Computed values

Formula; Symmetry; System; Method; Mean lattice thermal conductivity at 300 K by the Boltzmann equation in a learned potential, with one element's mass changed [W/(m K)]; Lattice thermal conductivity in its best direction at 300 K by the Boltzmann equation in a learned potential, with one element's mass changed [W/(m K)]; Lattice thermal conductivity in its worst direction at 300 K by the Boltzmann equation in a learned potential, with one element's mass changed [W/(m K)]; Ratio of the best direction's lattice thermal conductivity to the worst's at 300 K by the Boltzmann equation in a learned potential, with one element's mass changed; Mean lattice thermal conductivity with one isotope of each element at 300 K by the Boltzmann equation in a learned potential, with one element's mass changed [W/(m K)]; Mean width of the phonons, as a share of their frequency, at 300 K by the Boltzmann equation in a learned potential, with one element's mass changed [%]
orthorhombic Be1 Cd2 Te3; #36; temperature: 300, mass of: Cd, mass: 200.6; Boltzmann equation in PET-MAD, on a structure that the potential relaxed and DFT didn't, with Cd's mass set to 200.6; 3.17; 3.53; 2.66; 1.33; 3.23; 1.22
K2Mg3Ge5O14; P-1; temperature: 300, mass of: Mg, mass: 63.5; Boltzmann equation in PET-OMat, on a structure that the potential relaxed and DFT didn't, with Mg's mass set to 63.5; 1.08; 1.30; 0.81; 1.61; 1.08; 7.14
trigonal La₂O₂S (lanthanum oxysulphide); #164; temperature: 300, mass of: S, mass: 244.0; Boltzmann equation in PET-MAD, on a structure that the potential relaxed and DFT didn't, with S's mass set to 244; 6.12; 6.43; 5.50; 1.17; 6.22; 1.86